According to r²SCAN+rVV10, a surface Mo atom (bonded to O and 10 Mo, and to O of the adsorbate; 1.1 Å below the adsorbate-free surface's top heavy atom) beside intact adsorbed CF3COOH on Mo(110)-(2×1)-O (θ = 1/2, 3-fold hollow sites) (coverage 0.89 per nm²) (remark: at best metastable, as a reacted form is lower) has a bond length Mo-O of 2.04 Å, a shortest bond length Mo-Mo of 2.61 Å, a longest bond length Mo-Mo of 3.17 Å and a bond length Mo-O (to the adsorbate) of 2.28 Å.